formula	symmetry	system	method	remark	result
Ga2 Hg1 Se2	C2/m, monoclinic	-	evGW@r2SCAN	-	calculated band-gap energy 2.04 eV
Pt2 Ta1	Cmcm, orthorhombic	-	PBEsol	-	electron-phonon coupling parameter 0.352; electron mean free path at 300 K 8.049 nm
Al3 Cu2	P-3m1, trigonal	-	LDA	without LO-TO splitting	highest Γ-point phonon frequency 359 1/cm
Hg1 Pd1 Ta1	P4/nmm, tetragonal	-	PBEsol	-	average DOS within approximately ±0.2 eV of the Fermi level 0.433 states/eV per atom
InAl3AsP3	R3m	-	HSE06	-	calculated lowest direct band-gap energy E_dir 2.642 eV
K1 Sb1 Sn1	R3m, rhombohedral	-	HSE06	-	calculated lowest direct band-gap energy E_dir 0.809 eV
Au2 La1 Sn2 Sr1	C2/m, monoclinic	-	WC	-	average DOS within approximately ±0.4 eV of the Fermi level 0.475 states/eV per atom
Co3 Hf1 In3 Zn3 Zr2	Imm2, orthorhombic	+0.5% equibiaxial strain in (001)	HSE06	doubtful: the gap is so narrow that the bands may be crossed or inverted	calculated lowest direct band-gap energy E_dir 0.369 eV